{"compound": "[Ag(C₃H₄N₂)₂]+ (solvent: water)", "system": "linear, singlet, ligand bound by 2 ring N, protonated at ring N ×2; ligand, in any protonation state: imidazole", "method": "B3LYP-D4/C-PCM with no outer waters", "N–H distance for the bond involving the most positive hydrogen atom [angstrom]": 1.019, "ZPE [kJ mol⁻¹]": 384.2, "number of atoms directly bonded to the silver atom": 2}
{"compound": "[Au(C₂H₈N₂)₂]³⁺ in aqueous solution", "system": "square planar, singlet, ligand bound by 4 amine N; ligand, in any protonation state: ethylenediamine", "method": "B3LYP-D4/C-PCM with no outer waters", "N–H distance for the bond involving the most positive hydrogen atom [angstrom]": 1.028, "ZPE [kJ mol⁻¹]": 616.4, "number of atoms directly bonded to the gold atom": 4}